First-principles data

When the (110) surface of Ti$_4$FeZn (space group P4/mmm) (6.2-Å-thick slab) is calculated with PBEsol, the magnetization M is 0.23 Bohr magnetons per atom.
When the (10$\bar{1}$1) surface of V$_7$Fe$_6$ (space group R$\bar{3}$m) (8.0-Å-thick slab) is calculated with PBEsol (remark: doubtful), the magnetization M is 0.30 Bohr magnetons per atom.